{"formula": "O1-NiO₂", "case": "gold on the nickel site, 1/9 substitution", "xc": "r2SCAN+D3(BJ)", "lattice parameter along the a axis [Å]": 2.827, "c [Å]": 4.326, "average distance from the dopant site to its 6 nearest neighbors [Å]": 1.995, "relative change in volume per atom [%]": 2.293}